compound	space group	theory	In quadrupolar coupling constant C$_{Q}$ (absolute value) [MHz]	position of the highest-frequency peak in the indium NQR spectrum [MHz]	electric field gradient V$_{zz}$ at Br [×10²¹ V/m²]	asymmetry parameter η of the Br EFG tensor	Br quadrupolar coupling constant C$_{Q}$ (absolute value) [MHz]	position of the highest-frequency peak in the bromine NQR spectrum [MHz]
TbMnInBr$_{6}$	#163	r2SCAN+U+rVV10	8.98	1.50	-11.5	0.40	85.7	44.0